Calculated properties

Pb at the Σ3 symmetric tilt boundary with (111) boundary plane and [11̄0] tilt axis in fcc Cu, areal solute density 1/0.66 nm⁻²
functional: r²SCAN
remark: this method missed its lab check
minimum segregation energy over all sites, relative to a substitutional site in bulk Cu (negative if bound): 0.03 eV